Simulation summary

[DFT-PBEsol] SrSn2Te3 (Pmc2_1) (remark: without LO-TO splitting): maximum zone-center phonon frequency (no LO-TO splitting) = 149 1/cm
[PET-OMat-S (machine-learned potential)] Ag2GeTe3 (Cmc2_1) (remark: without LO-TO splitting): maximum zone-center phonon frequency (no LO-TO splitting) = 213 1/cm
[DFT-PBEsol] HfAuN (R-3m) (remark: without LO-TO splitting): maximum zone-center phonon frequency (no LO-TO splitting) = 630 1/cm
[DFT-PBEsol] Cs4TlCl5 (I4) (remark: without LO-TO splitting): maximum zone-center phonon frequency (no LO-TO splitting) = 124 1/cm
[MACE-MPA-0 (machine-learned potential)] La4RuIr (Cmmm) (remark: without LO-TO splitting): maximum zone-center phonon frequency (no LO-TO splitting) = 160 1/cm
[SevenNet-0 (machine-learned potential)] Ba2Pt4InSn (P-3m1) (remark: without LO-TO splitting): maximum zone-center phonon frequency (no LO-TO splitting) = 149 1/cm
[MACE-MPA-0 (machine-learned potential)] YSc2N3 (P2_1/m) (remark: without LO-TO splitting): maximum zone-center phonon frequency (no LO-TO splitting) = 622 1/cm
[DFT-PBEsol] SrScAs (I4/mmm) (remark: without LO-TO splitting): maximum zone-center phonon frequency (no LO-TO splitting) = 248 1/cm